Simulation summary

gaseous Mg(NCO)2⁺, doublet, cation of: bis(isocyanato)magnesium
functional: ωB97X-D3(BJ)
min. Mg-N distance (centre to ligand): 1.815 Å
longest Mg–N distance from the central atom to a ligand: 2.048 Å
angle N-Mg-N: 180 deg

gaseous Mg(NMe2)2⁺, doublet, cation of: bis(dimethylamido)magnesium
functional: ωB97X-D3(BJ)
min. Mg-N distance (centre to ligand): 1.852 Å
longest Mg–N distance from the central atom to a ligand: 2.060 Å
angle N-Mg-N: 180 deg